First-principles data

Within transition-state theory on ωB97M-V//r2SCAN+rVV10, Mo(CO)6 adsorbed on a full inhibitor layer of butyltrihydroxysilane (bound by Si(nBu)(OH)3 + H* → SiC4H11O2* + H2O; 2.8 per nm²) on amorphous SiO2 surface bearing 4.1 OH groups per nm² (1.45 nm² slab cell, gas phase at 10 Pa) (remark: not checked against measurements; one patch of a glass that a learned potential made; the slab has a lower form; with estimated vibrations) is found to have a log10 θ_mol,eq (fractional, non-reactive) at 250 °C of -6.4.